{"formula": "Ag2ICl", "sg": "I-42d", "xc": "r2SCAN+rVV10", "hole mass (in the ab plane) [m_e]": 1.7, "hole mass (along c) [m_e]": 1.3}
{"formula": "GaCoTb₃S₇", "sg": "No. 173", "xc": "DFT-r2SCAN", "hole mass (in the ab plane) [m_e]": 11, "hole mass (along c) [m_e]": 2.4}
{"formula": "YPoI", "sg": "No. 59", "xc": "r2SCAN+rVV10", "hole mass (along a) [m_e]": 0.22, "hole mass (along b) [m_e]": 0.53}
{"formula": "Ti4Sn(PO4)6", "sg": "R-3", "xc": "DFT-r2SCAN", "hole mass (in the ab plane) [m_e]": 8.9, "hole mass (along c) [m_e]": 5.4}
{"formula": "OsNaK₃O₆", "sg": "No. 167", "xc": "DFT-r2SCAN", "hole mass (in the ab plane) [m_e]": 12, "hole mass (along c) [m_e]": 10}
{"formula": "ordered Cd₀.₅Zn₀.₅Se", "sg": "No. 160", "xc": "r2SCAN+rVV10", "hole mass (in the ab plane) [m_e]": 0.49, "hole mass (along c) [m_e]": 1.8}
{"formula": "C₄H₈N₆O₂", "sg": "No. 14", "xc": "r2SCAN+rVV10", "hole mass (at 19° from [10−1]) [m_e]": 3.0, "hole mass (at 35° from the normal to the bc plane) [m_e]": 4.3, "hole mass (along b) [m_e]": 15}
{"formula": "CaIn2Te4", "sg": "I4/m", "xc": "r2SCAN+rVV10", "hole mass (in the ab plane) [m_e]": 1.6, "hole mass (along c) [m_e]": 0.23}
{"formula": "Ti₈O₁₃", "sg": "No. 148", "xc": "r2SCAN+U", "hole mass (in the ab plane) [m_e]": 34}
{"formula": "Rb3ZrS3", "sg": "C2/m", "xc": "r2SCAN+rVV10", "hole mass (at 2° from the normal to the bc plane) [m_e]": 0.95, "hole mass (at 2° from c) [m_e]": 2.0, "hole mass (along b) [m_e]": 41}
{"formula": "CoBiLiF₆", "sg": "No. 163", "xc": "r2SCAN+U", "hole mass (in the ab plane) [m_e]": 18, "hole mass (along c) [m_e]": 8.9}
{"formula": "VLi₃O₄", "sg": "No. 62", "xc": "DFT-r2SCAN", "hole mass (along b) [m_e]": 4.7, "hole mass (along c) [m_e]": 5.3, "hole mass (along a) [m_e]": 11}
{"formula": "CaSr₂PN", "sg": "No. 123", "xc": "DFT-r2SCAN", "hole mass (in the ab plane) [m_e]": 0.40, "hole mass (along c) [m_e]": 0.71}
{"formula": "PtCs₂Br₄Cl₂", "sg": "No. 139", "xc": "r2SCAN+rVV10", "hole mass (in the ab plane) [m_e]": 0.84}
{"formula": "LiSnPO₅H", "sg": "No. 2", "xc": "DFT-r2SCAN", "hole mass (at 6° from b) [m_e]": 1.5, "hole mass (at 21° from [10−1]) [m_e]": 15, "hole mass (at 13° from the normal to the bc plane) [m_e]": 37}
{"formula": "CaNi2O3(O2)", "sg": "Pmmn", "xc": "r2SCAN+U", "hole mass (along a) [m_e]": 0.66, "hole mass (along c) [m_e]": 17, "hole mass (along b) [m_e]": 20}